DFT results

Task: estimate the DFT-r2SCAN result for indium substituting for gallium (In_Ga) in Ca5PdGa2 (Fmmm) (1 in 8) (remark: doubtful: it includes the strain energy of another functional's geometry).
Answer: substitution energy E_sub 0.2 eV

Q: What does r²SCAN+D3(BJ) give for lithium substituting for gold (Li_Au) in Zr3Au2Al (Fd-3m) (1 in 8) (remark: doubtful)?
A: The substitution energy E_sub is 1.2 eV.

Q: What does DFT-PBEsol give for sodium substituting for indium (Na_In) in wolframite-type indium vanadate (1 in 4)?
A: The substitution energy E_sub is 3.0 eV.

Task: estimate the MACE-MPA-0 (machine-learned potential) result for Ga substituting for Al (4-fold site) in Ba5Al5Sn (P-6m2) (1 in 20).
Answer: substitution energy E_sub -0.3 eV

Task: estimate the DFT-r2SCAN result for bismuth substituting for silicon (Bi_Si) (site 4 of 7) in Si7C3 (Cm) (1 in 21).
Answer: substitution energy E_sub 2.1 eV

Task: estimate the optB88-vdW result for lutetium substituting for titanium (Lu_Ti) in L12 TiPt3 (Pm-3m) (1 in 8) (remark: doubtful: it includes the strain energy of another functional's geometry).
Answer: substitution energy E_sub -1.2 eV

Task: estimate the DFT-PBEsol result for barium substituting for strontium (Ba_Sr) in Sr2Pt4AlSi3 (C222) (1 in 6).
Answer: substitution energy E_sub 0.5 eV

Q: What does DFT-r2SCAN give for iron substituting for palladium (Fe_Pd) in Na2PdH4 (I4/mmm) (1 in 4) (remark: doubtful)?
A: The substitution energy E_sub is 2.0 eV.

Q: What does DFT (LDA) give for P substituting for O (site 3 of 3) in MgSeO4 (Pnma) (1 in 32) (remark: doubtful: it includes the strain energy of another functional's geometry)?
A: The substitution energy E_sub is 5.5 eV.

Q: What does r²SCAN+D3(BJ) give for Se substituting for S (2-fold site) in NaBS2 (R-3c) (1 in 24)?
A: The substitution energy E_sub is 0.8 eV.

Task: estimate the DFT-HSE06 result for Se substituting for Al in ZnAl2O4 spinel (Fd-3m) (1 in 16) (remark: doubtful: it includes the strain energy of another functional's geometry).
Answer: substitution energy E_sub 11.0 eV

Task: estimate the PET-MAD-S 1.6 (machine-learned potential) result for Cl substituting for S (site 3 of 3) in Mg2Pb2S3Se (Pm) (1 in 12).
Answer: substitution energy E_sub -0.1 eV